DFT results

- Hf3Co2CuAu2 (Ama2): DFT-HSE06 (remark: doubtful: it includes the strain energy of another functional's geometry) Hf₃Co₂Au₃–Hf₃Co₂Cu₃ mixing energy (P6̄2m endmembers as reference) -12.87 meV per atom